Calculated properties

[DFT-r2SCAN] AuNi6La12 in Im-3, no. 204: formation energy = -0.29 eV per atom